DFT results

Task: estimate the PBEsol result for a neutral vacancy on the Ge sublattice (V_{Ge}) (6-fold site) in ordered SnGe₁.₅Si₀.₅N₄ (C2/m) (supercell of 28 atoms).
Answer: net spin magnetisation per cell 3.989 μ_B and maximum local spin moment 0.389 μ_B

Task: estimate the PBEsol result for a Sn dopant on a Sb site (Sn_{Sb}) in K₅CuSb₂ (R-3m) (ε_biaxial = +1.2%, strain plane (0001) in the ordered-cell basis, doping level 1/8).
Answer: net spin magnetisation per cell 1 μ_B and maximum local spin moment 0.086 μ_B